Simulation summary

Within r2SCAN meta-GGA, BaPt2S4 in P21/m is found to have a mean Bader basin volume V_Bader of Ba of 26.9 Å³, a mean Bader basin volume V_Bader of Pt of 21.6 Å³ and a mean Bader basin volume V_Bader of S of 22.1 Å³.

CoRhSi₂Y in I4̄m2, no. 119 was studied in r2SCAN meta-GGA, where its mean Bader basin volume V_Bader of Y equals 14.4 Å³, its mean Bader basin volume V_Bader of Co equals 13.7 Å³, its mean Bader basin volume V_Bader of Rh equals 19.5 Å³ and its mean Bader basin volume V_Bader of Si equals 14.7 Å³.

KMoO₈S₂ in P3̄, no. 147 was studied in r2SCAN+SOC, where its total spin magnetisation (μ₀M_spin) equals 0.21 T.

Within r2SCAN meta-GGA, B₃Ni₅ in I4/mcm, no. 140 is found to have a partial DOS of Ni 3d states at E_F per eV and Ni atom of 0.51 and a partial DOS of B 2p states at E_F per eV and B atom of 0.26.